DFT results

Ac1 Na1 Se2 in I4_1/amd
functional: HSE06 hybrid DFT
theoretical band gap: 3.0 eV

C1 Mn1 Pt1 Sc2 in P4/mmm
functional: r2SCAN meta-GGA
shear modulus: 81.9 GPa
Young's modulus: 204 GPa
Poisson ratio: 0.24
density: 7.58 g/cm³
hydrostatic bulk modulus: 133 GPa
universal anisotropy index: 0.33

La2NiIr4Si3 in P-4m2
functional: r2SCAN meta-GGA
elastic constant (C11): 251 GPa
elastic constant (C12): 140 GPa
elastic constant (C13): 136 GPa
elastic constant (C33): 253 GPa
elastic constant (C44): 66.4 GPa
elastic constant (C66): 79.6 GPa

Cu8 Ga1 Zn2 in C2/m
functional: r2SCAN meta-GGA
mean Bader basin volume (Cu): 12.0 Å³
mean Bader basin volume (Zn): 11.9 Å³
mean Bader basin volume (Ga): 12.7 Å³

NpSi in Cmcm
functional: r2SCAN meta-GGA
net magnetic moment: 0.0 μB per atom

Ca1 O12 Tl4 U3 in Im-3m
functional: r2SCAN shifted to the HSE06 gap with spin–orbit coupling
refractive index at long wavelengths: 2.27
electronic permittivity: 5.16
refractive index at 589 nm: 2.37
Abbe number: 16
onset of direct absorption at 1 per μm: 3.17 eV
theoretical onset above band gap: 0.44 eV

Cu1 Ge3 La2 in Pmm2
functional: r2SCAN meta-GGA
states at the Fermi level per eV per atom of its element (La 5d): 0.78
states at the Fermi level per eV per atom of its element (La 4f): 0.085
states at the Fermi level per eV per atom of its element (Cu 3d): 0.087
states at the Fermi level per eV per atom of its element (Ge 4s): 0.045
states at the Fermi level per eV per atom of its element (Ge 4p): 0.19

Pb1 S2 in Pnnm
functional: r2SCAN shifted to the HSE06 gap with spin–orbit coupling
theoretical onset above band gap: 0.28 eV
onset of direct absorption at 10 per μm: 1.46 eV
direct absorption at 589 nm: 18 per μm
efficiency of an ideal solar cell 0.5 μm thick by direct absorption: 22.7 %

ordered FrI0.75Cl0.25 in Cmmm
functional: r2SCAN+rVV10
mean Bader charge (Fr): 0.83 e
mean Bader charge (I): -0.81 e
mean Bader charge (Cl): -0.88 e

Ca2 Cu1 Ni3 P4 in P-4m2
functional: r2SCAN meta-GGA
states at the Fermi level: 0.34 per eV per atom

Pu2 Rb2 Se6 Ti1 in C2/m
functional: r2SCAN+rVV10
electrons per atom (filled shells, Rb 4p): 6.0
band centre from the valence band top (filled shells, Rb 4p): -11.77 eV
electrons per atom (filled shells, Pu 6d): 2.1
electrons per atom (filled shells, Pu 5f): 5.3
band centre from the valence band top (filled shells, Pu 5f): -0.97 eV
electrons per atom (filled shells, Ti 3d): 2.5

Cs4CaSn3Br12 in Im-3m
functional: r2SCAN+rVV10
energy above hull: 15 meV/atom
cohesive energy: 3.24 eV/atom
density: 4.10 g/cm³
formation energy with spin-orbit coupling: -1.558 eV/atom

Ag5AuTe3 in C2/c
functional: HSE06 hybrid DFT
theoretical band gap with spin-orbit coupling: 0.00 eV

Mg1 Mn1 Pd2 in P4/mmm
functional: r2SCAN meta-GGA
nearest neighbours (Mg–Pd): 2.71 Å
nearest neighbours (Mn–Pd): 2.71 Å

LaRhSi2 in Pnma
functional: r2SCAN meta-GGA
nearest neighbours (Rh–Si): 2.38 Å
nearest neighbours (La–Si): 3.08 Å

Cs3Sn2Br4Cl3 in Immm
functional: r2SCAN+rVV10
mean electron effective mass: 0.20 electron masses

Co1 Ni1 Pt1 Rh1 in I-4m2
functional: r2SCAN meta-GGA
unscreened plasma energy of free electrons: 6.78 eV
plasmonic quality −ε1/ε2 at 633 nm: 0.54
sunlight absorbed by an opaque piece: 28 %
daylight through a 10 nm film: 15 %
width of hyperbolic range: 0.00 eV
mean interband ε2 from 800 to 2500 nm: 38

CrPS4 in C2/m
functional: r2SCAN+rVV10
field gradient Vzz (Cr): -3.02 ×10²¹ V/m²
field gradient's asymmetry (Cr): 0.18
quadrupole coupling size (Cr): 11.0 MHz
highest NQR line (Cr): 5.51 MHz
field gradient Vzz (P): 2.48 ×10²¹ V/m²
field gradient's asymmetry (P): 0.98

As1 Bi3 O7 in C222_1
functional: r2SCAN meta-GGA
mean electron effective mass: 0.53 electron masses

GaBi in Fmmm
functional: r2SCAN+rVV10
remark: metallic, and in good metals electrons carry most of the heat
bulk over shear modulus: 8.02
longitudinal sound speed: 2.64 km/s
transverse sound speed: 0.86 km/s
mean sound speed: 0.98 km/s
Debye temperature: 99 K
minimum lattice thermal conductivity: 0.28 W/(m K)

Ag1 Co1 O3 in P-1
functional: r2SCAN+U
energy above hull: 186 meV/atom
density: 6.76 g/cm³

MnPd6In3 in P21/m
functional: r2SCAN meta-GGA
states at the Fermi level per eV per atom of its element (Mn 3d): 0.19
states at the Fermi level per eV per atom of its element (Pd 4d): 0.22
states at the Fermi level per eV per atom of its element (In 5s): 0.069
states at the Fermi level per eV per atom of its element (In 5p): 0.31

Rb3AlAs2 in Ibam
functional: r2SCAN with spin–orbit coupling
valence spin splitting: 0.00 meV
valence spin splitting coefficient α: 0.00 eV Å
conduction spin splitting: 0.00 meV
conduction spin splitting coefficient α: 0.00 eV Å

Mg2NiSn2 in C2/m
functional: r2SCAN meta-GGA
reflectance (450 nm): 56 %
reflectance (550 nm): 55 %
reflectance (633 nm): 53 %
reflectance (650 nm): 53 %